| compound | symmetry | functional | result |
|---|---|---|---|
| Mo2OF4(100) slab | No. 9 | r²SCAN+U | γ_surf 0.90 J/m2 |
| YZrAsS5 | No. 33 | r²SCAN+rVV10 | net magnetic moment μ 0.00 μB/atom |
| Ti3Mn2 | No. 139 | r²SCAN+rVV10 | formation enthalpy -0.09 eV per atom |
| BiSi2O4 | No. 17 | r²SCAN+rVV10 | net magnetic moment μ 0.00 μB/atom |
| Y2TiO3(O2)2 | No. 19 | r²SCAN+rVV10 | V/N 11.8 Å3/atom |
| BaCo2GeO6 | P-1 | r²SCAN+U | formation enthalpy -1.86 eV per atom |
| Ni3Fe6TeO15 | No. 161 | r²SCAN+U | bulk modulus 198 GPa |
| Au2TaF3 | No. 15 | r2SCAN | V/N 16.0 Å3/atom |